Calculated properties

Formula; Symmetry; Case; Method; Remark; Result
gas-phase reaction Al(dmap)I2 → Al(CH3N(CH2)CH2CH(CH3)O)I + HI; -; dmap: 1-dimethylamino-2-propoxide; ωB97M(2)//PBE0-D3(BJ); not checked against measurements; ΔH_r(T = 298 K) 282.1 kJ/mol
bare Rh(111); -; "Cl atom (bonded to S; one of 2 alike) of intact adsorbed SOCl2, coverage 1.01 per nm²"; r²SCAN on r²SCAN+rVV10 geometries; at best metastable, as a reacted form is lower; "Bader charge on Cl in the ground state -0.28 e; atoms-in-molecules (AIM) charge on Cl with the core vacancy present and its charge counted 0.07 e; Bader electrons gained by the adsorbate upon core-hole creation (overestimates the charge transfer) 0.83"
SiH₂OH* → SiH₂* + OH* on Ru(101̄5); -; -; r²SCAN+rVV10//rev-vdW-DF2; "not checked against measurements; a bond is so stretched that an adsorbate may be little more than its pieces"; energy of reaction with all species adsorbed separately 0.02 eV
diamond cubic silicon; Fd3̄m, cubic; Y_{Si}, charge 0, spin 1/2, about C1 symmetry, nucleus: Si with 4 Si at 2.35 to 2.36 Å, 5.32 Å from the atom with the most spin; DD-PBE0 on HSE06 geometries; "sensitive to the k-mesh; the isotropic part lacks core polarization"; "²⁹Si isotropic hyperfine coupling constant -26.6 MHz; anisotropic ²⁹Si hyperfine constant b (A∥ = a + 2b) -3.10 MHz"